Simulation summary

As measured, HfN (Fm-3m) has a bulk modulus of 306 GPa (rock salt, from single-crystal elastic constants). PBEsol predicts that B1 hafnium nitride has a K0 of 285 GPa.